Computed values

- C_O with an additional H near the a-SiO2/a-InGaZnO4 interface, model 2, 6.6 Å into the amorphous InGaZnO4 from interface 1: TASK (remark: one site in one model; a metastable level in HSE06; the glass itself may hold the carrier; the passivant doesn't stay bonded at the defect; a nearby site is lower; a lower state of another sort isn't counted; includes a wider rearrangement of the stack; an unsure charge correction; its depth differs with its charge; the same calculation in HSE06 missed its lab check) transition level above valence band of amorphous InGaZnO4 (+7/+5) 2.29 eV
- V_O complex with 2 N replacing 2 neighboring O, near the a-Al2O3/a-InGaZnO4 interface, 1.2 Å into the amorphous Al2O3 from interface 1: HISS (remark: one site in one model; includes a wider rearrangement of the stack; an unsure charge correction; the same calculation in HSE06 missed its lab check) transition level above valence band of amorphous InGaZnO4 (+5/+4) 1.62 eV, transition level above valence band of amorphous InGaZnO4 (+4/0) 2.14 eV
- O-deficient site (V_O) with added S close to the a-HfO2/a-InGaZnO4 interface, 5.7 Å into the amorphous HfO2 from interface 1: DFT (r2SCAN) (remark: one site in one model; a metastable level in HSE06; the passivant doesn't stay bonded at the defect; the defect moves or rebonds away from this site; includes a wider rearrangement of the stack; its depth differs with its charge; the same calculation in HSE06 missed its lab check) transition level above valence band of amorphous InGaZnO4 (+3/+2) 0.75 eV